DFT results

compound & system & functional & remark & result \\
\hline
gaseous SnCl3(acac) & name: (acetylacetonato)trichlorotin & r2SCAN-D4//ωB97X-D3(BJ) & not checked against measurements & vertical ionization potential 9.27 eV; adiabatic IE 8.89 eV; EA_vert 1.04 eV; electron affinity (adiabatic) 2.10 eV; first VDE of the corresponding monoanion 3.23 eV \\
gaseous Si(CF3)Cl2 & name: dichloro(trifluoromethyl)silicon & r2SCAN-D4//ωB97X-D3(BJ) & not checked against measurements & vertical ionization potential 9.33 eV; adiabatic IE 8.30 eV; EA_vert 1.86 eV; first VDE of the corresponding monoanion 3.52 eV \\
gaseous CF3CH=CF2 & name: 1,1,3,3,3-pentafluoropropene & CCSD(T)//ωB97X-D3(BJ) & - & vertical ionization potential 11.36 eV; adiabatic IE 10.78 eV; electron affinity (adiabatic) -0.03 eV \\
gaseous Ta(SiMe3)F4 & name: tetrafluoro(trimethylsilyl)tantalum & B2GP-PLYP-D3(BJ)//ωB97X-D3(BJ) & not checked against measurements & vertical ionization potential 9.53 eV; adiabatic IP (cation undergoes rearrangement) 7.65 eV; EA_vert 0.44 eV; electron affinity (adiabatic) 1.15 eV; first VDE of the corresponding monoanion 1.93 eV \\
gaseous F3NO & name: trifluoramine oxide & ωB97M-V//ωB97X-D3(BJ) & not checked against measurements & vertical ionization potential 14.13 eV; adiabatic ionization energy (AIE) with the cation as a loose complex of fragments 12.48 eV; electron affinity (adiabatic) 2.77 eV \\
gaseous Hf(NMe2)4 & name: tetrakis(dimethylamido)hafnium (TDMAH) & ωB97M-V//ωB97X-D3(BJ) & not checked against measurements & vertical ionization potential 7.58 eV; adiabatic IE 6.95 eV \\
gaseous Zr(SiH3)4 & name: tetrakis(silyl)zirconium & B2GP-PLYP-D3(BJ)//ωB97X-D3(BJ) & not checked against measurements & vertical ionization potential 8.86 eV; adiabatic IP (cation undergoes rearrangement) 6.25 eV; EA_vert 2.04 eV; electron affinity (adiabatic) 2.39 eV; first VDE of the corresponding monoanion 2.58 eV \\
gaseous Zr(OMe)4(NH3) & name: amminetetramethoxozirconium & ωB97M-V//ωB97X-D3(BJ) & not checked against measurements & vertical ionization potential 9.28 eV; adiabatic IE 8.10 eV \\
gaseous Si(OH)(OtBu)2 & name: bis(tert-butoxo)(hydroxo)silicon & ωB97M-V//ωB97X-D3(BJ) & not checked against measurements & vertical ionization potential 7.13 eV; adiabatic IE 5.59 eV; EA_vert 0.43 eV; electron affinity (adiabatic) 1.44 eV; first VDE of the corresponding monoanion 2.26 eV \\
gaseous ZnCl(OPh) & name: chloro(phenoxo)zinc & PBE0-D3(BJ)//ωB97X-D3(BJ) & not checked against measurements & vertical ionization potential 8.20 eV; adiabatic IE 7.92 eV; EA_vert 0.24 eV; electron affinity (adiabatic) 1.24 eV; first VDE of the corresponding monoanion 2.64 eV \\
gaseous Ir(hfac) & name: (hexafluoroacetylacetonato)iridium & B2GP-PLYP-D3(BJ)//ωB97X-D3(BJ) & not checked against measurements & vertical ionization potential 8.14 eV; adiabatic IE 8.08 eV; electron affinity (adiabatic) 1.47 eV; first VDE of the corresponding monoanion 1.89 eV \\
gaseous Zr(NH2)4 & name: tetraamidozirconium & B2GP-PLYP-D3(BJ)//ωB97X-D3(BJ) & not checked against measurements & vertical ionization potential 8.85 eV; adiabatic IE 8.09 eV \\
gaseous SiH2(iPr) & name: dihydrido(isopropyl)silicon & PBE0-D3(BJ)//ωB97X-D3(BJ) & not checked against measurements & vertical ionization potential 8.05 eV; adiabatic IE 6.97 eV; EA_vert 0.62 eV; first VDE of the corresponding monoanion 1.61 eV \\
gaseous NCl2 & name: nitrogen dichloride & r2SCAN-D4//ωB97X-D3(BJ) & not checked against measurements & vertical ionization potential 10.17 eV; adiabatic IE 10.06 eV; EA_vert 1.39 eV; adiabatic electron affinity for forming the anion as weakly bound fragments 2.12 eV; VDE of the anionic complex of weakly interacting fragments 3.99 eV \\
gaseous Al(nPr)Cl & name: chloro(propyl)aluminium & CCSD(T)//ωB97X-D3(BJ) & not checked against measurements & vertical ionization potential 7.54 eV; EA_vert 1.17 eV; electron affinity (adiabatic) 1.60 eV; first VDE of the corresponding monoanion 1.94 eV \\
gaseous Sn(SH)4 & name: tetrakis(sulfanyl)tin & ωB97M-V//ωB97X-D3(BJ) & not checked against measurements & vertical ionization potential 9.78 eV; adiabatic IE 9.02 eV; EA_vert 0.28 eV; electron affinity (adiabatic) 1.52 eV; first VDE of the corresponding monoanion 2.75 eV \\